Calculated properties

Calculations on Mg3NbN3F (R3m) with DFT-r2SCAN yield a chroma √(a*² + b*²) of 9, a CIE L* of 51, a redness (a*) of -4, a b* of -9, a fraction of incident solar radiation absorbed by a flat surface of 77 % and a visible light transmittance of a film 10 nm thick of 82 %. With DFT-r2SCAN, we obtain for Ag2La2NiO4 (P4/mmm, no. 123) a chroma √(a*² + b*²) of 16, a CIE L* of 58, a redness (a*) of 8, a b* of 14, a lowest of the three principal plasma energies of 0.45 eV and a second-highest principal plasma energy divided by the highest of 0.93.